Task: estimate the transition-state theory on rev-vdW-DF2//r2SCAN+rVV10 (no better than guessing on published processes) result for the initial uptake of tetrakis(dimethylamido)hafnium after the inhibitor butanethiol (100 Pa; a full layer wherever it stays) on bare C54-TiSi2(001) versus amorphous HfO2 with 6.7 OH per nm² (precursor at 10 Pa) (remark: this method missed its lab check on sticking probabilities; first steps on ideal surfaces, not a film's selectivity; one patch of a glass that a learned potential made; the limits are for a further step that takes 1 s or no time; the slab has a lower form; this approach missed its lab check on selectivity; uptake on HfO2 may be too low; uptake on TiSi2(001) is rough).
Answer: lower limit of log10 of the uptake rate on TiSi2(001) over that on HfO2 (150 °C) -46.5, lower limit of log10 of the uptake rate on TiSi2(001) over that on HfO2 (250 °C) -39.5, upper limit of log10 of the uptake rate on TiSi2(001) over that on HfO2 (150 °C) -37.3 and upper limit of log10 of the uptake rate on TiSi2(001) over that on HfO2 (250 °C) -30.1

Q: What does HSE06-D3(BJ)//r2SCAN+rVV10 give for the reaction H* + H* → H2(g) (recombinative desorption) at neighbouring atoms of two dimers in one row (Si-H and Si-H) on otherwise bare Si(001)-2×1 with one As atom in the nearest like top site that isn't bonded to the site (surface cell area 2.36 nm²) (remark: not checked against measurements; a bare dimer is flat rather than buckled in some state; includes a rearrangement after desorption)?
A: The desorption energy of the gaseous product is -0.16 eV.

Q: What does CCSD(T)//ωB97X-D3(BJ) give for gaseous Ni(OH) (name: hydroxonickel) (remark: not checked against measurements; a ground state's spin is unsure; spin-contaminated)?
A: The anion vertical detachment energy is 1.23 eV.

Task: estimate the HSE06 on r2SCAN geometries result for c-Ge (Fd-3m) at a substitutional Sb doping level of 6.8×10²⁰ cm⁻³ (atomic fraction 1.56%) (periodically doped with neutral impurities, r2SCAN cell parameters from before doping, excluding SOC, CB edge read at the L point) (remark: not checked against measurements).
Answer: Fermi level above the conduction band edge (undoped host with as many electrons in rigid bands) 0.401 eV and density of states at the Fermi level (undoped host with as many electrons in rigid bands) 4.5e+21 per eV per cm³

Task: estimate the r2SCAN + T-matrix and Boltzmann transport result for Mo on Al's site in wurtzite AlN (P63mc) (charge +3, no free-carrier scattering, 1e20 defects/cm³, averaged over directions) (remark: this method missed its lab check on dopants that give free carriers; the defect's scattering is probably a little low).
Answer: lattice thermal conductivity at 200 K 174 W/(m K), lattice thermal conductivity at 400 K 96.3 W/(m K) and lattice thermal conductivity at 600 K 71.0 W/(m K)

Q: What does HSE06 hybrid DFT give for N on O's site next to a vacancy of O in wurtzite ZnO (P63mc) (charge 0, spin 1/2, about Cs symmetry, nucleus: O with 4 Zn at 1.95 to 1.99 Å, 1.95 Å from the atom with the most spin, mean of 2 alike) (remark: this charge is never the stable one)?
A: The isotropic ¹⁷O hyperfine coupling a is -24.3 MHz, the axial ¹⁷O hyperfine coupling b (A∥ = a + 2b) is -4.29 MHz, the quadrupole coupling eQVzz/h of ¹⁷O is -0.75 MHz, the field-gradient asymmetry η is 0.25, the net spin on the atom (in its Voronoi cell) is 0.028 electrons and the net s spin on the atom (in its PAW sphere) is 0.003 electrons.

Q: What does HSE06 on r2SCAN+rVV10 geometries give for Hf₀.₅Zr₀.₅O₂ (polar orthorhombic, No. 29) doped with Lu and Nb on 12.5% and 12.5% of the cation sites respectively (stress-free, one Hf₁₂Zr₁₂Lu₄Nb₄O₆₄ SQS, most favourable unconstrained ferroelectric reversal path identified in a cell of 32 f.u.)?
A: The theoretical band gap (at the transition state) is 4.8 eV.

Task: estimate the one-shot HSE06 on r2SCAN+rVV10 orbitals and geometries result for a freestanding HfO₂ membrane with (101) faces and 8 cation layers, derived from the polar oIII polymorph (Pca2_1) (polar c axis, 1 O replaced by N on the positive surface and as many H⁺ adsorbed on the negative surface per 36 Å² cell) (remark: not checked against measurements; sensitive to the arrangement of H; the k-mesh can miss a band edge).
Answer: ionisation energy (polarization's positive face) 7.11 eV, ionisation energy (polarization's negative face) 6.35 eV, electron affinity (polarization's positive face) 2.14 eV, electron affinity (polarization's negative face) 1.38 eV and theoretical band gap (counting any surface states) 5.0 eV

Q: What does ωB97M-V//ωB97X-D3(BJ) give for the gas-phase dissociative electron attachment e⁻ + SeO2F → SeOF⁻ + O (remark: not checked against measurements)?
A: The thermochemical threshold energy at 0 K is 0.60 eV.

Q: What does DFT (PBEsol) give for the Mg_Zn defect in rhombohedral zinc indium gallium oxide ZnInGaO₄ (R3m, no. 160) (ordered structure, neutral charge state)?
A: The distance from Mg to O (the 3 nearest O) is 2.00 Å, the stretching force constant between Mg and O (the 3 nearest O) is 5.1 eV/Å², the distance from Mg to O (the 4th nearest O) is 2.00 Å, the stretching force constant between Mg and O (the 4th nearest O) is 4.6 eV/Å², the distance from Mg to O (the 5th nearest O) is 2.35 Å and the stretching force constant between Mg and O (the 5th nearest O) is -0.9 eV/Å².

Q: What does r2SCAN+rVV10 give for isolated Ru atom on free-standing monolayer 1H-MoS₂ with one Re-for-Mo substitution (remark: this method missed its lab check)?
A: The binding energy (at its deepest site, against the free atom, positive if bound) is 3.57 eV, the energy relative to the free atom (at the transition state for passing through) is -0.49 eV, the energy relative to bulk Ru (at its deepest site) is 3.10 eV, the energy relative to bulk Ru (at the transition state for passing through) is 6.18 eV, the energy relative to an adatom on the pristine sheet (at its deepest site) is -0.72 eV and the energy relative to an adatom on the pristine sheet (at the transition state for passing through) is 2.36 eV.

Q: What does LAK on r2SCAN geometries give for a Zn atom (neighbours O at 1.97, 2.02, 2.07 and 2.08 Å; H at 1.70 Å; nearest metal Zn at 2.76 Å; 1.7 Å from the defect) at an O vacancy holding two H (charge +1; as two H on metals; the missing O was bonded to 3 In; nearest metals In at 2.1 Å, In at 2.1 Å, In at 2.2 Å, Zn at 3.3 Å and Zn at 3.4 Å) in amorphous In-Zn oxide (In:Zn = 5:1) (remark: a learned potential made the glass; the structure isn't a minimum in HSE06; the isotropic part lacks core polarization; this form is never the stable one in HSE06)?
A: The isotropic ⁶⁷Zn hyperfine coupling is -57.1 MHz, the principal ⁶⁷Zn hyperfine value (smallest in size) is -46.3 MHz, the principal ⁶⁷Zn hyperfine value (middle in size) is -48.8 MHz and the principal ⁶⁷Zn hyperfine value (largest in size) is -76.2 MHz.

Q: What does rev-vdW-DF2 give for the surface reaction SiH₃(ads) → SiH₂(ads) + H(ads) on C49-TiSi₂(021) with Si termination (lattice parameters a < c < b) (remark: not checked against measurements)?
A: The reaction energy (each species adsorbed separately) is -0.03 eV.

Q: What does optB88-vdW//r2SCAN+rVV10 give for the reaction SiPh(OMe)3 → SiPh(OMe)2* + OMe* (SiPh(OMe)3 = trimethoxy(phenyl)silane) on pristine (100) surface of TiN (1.16 nm² surface unit cell) (remark: not checked against measurements)?
A: The reaction energy (from the separated reactants to the adsorbed products) is -1.82 eV.

Task: estimate the r2SCAN+rVV10 result for the reaction [C2H5O]* + MoCl5 → Cl* + [C2H5O]MoCl4 at a full inhibitor layer of ethanol (bound by EtOH + OH* → C2H5O* + H2O; 4.7 per nm²), less one molecule per cell, on amorphous Ta₂O₅ surface bearing 4.7 OH groups per nm² (1.27 nm² surface unit cell) (remark: not checked against measurements; from a constrained structure, not a true saddle; one patch of a glass that a learned potential made; the slab has a lower form; the top may be a constrained point on the way into the layer).
Answer: transition-state energy (relative to the separated reactants) -0.42 eV

Task: estimate the B2GP-PLYP-D3(BJ)//ωB97X-D3(BJ) result for the reaction BH(OH)(g) + e⁻ → B(OH)⁺(g) + H(g) + 2e⁻ (remark: not checked against measurements).
Answer: thermochemical threshold energy at 0 K 11.92 eV